Calculated properties

formula; symmetry; case; method; remark; work function [eV]
Co₂PtSi₂ (100) surface; P4/mbm; 16.5 Å thick film; DFT-r2SCAN; doubtful: a missing or small moment may come from starting with too little spin, or none; 4.86
Ba3FeSb2O6; P-3m1; (10-10) surface, 15.0 Å film; vdW-DF; not the ground state; 2.69
LaRuPdSi₂ (100) surface; I-4m2; 6.2 Å thick film; DFT-PBEsol; -; 3.88
ScPt₂Zn (110) surface; P4/mmm; 7.0 Å thick film; DFT-HSE06; -; 4.33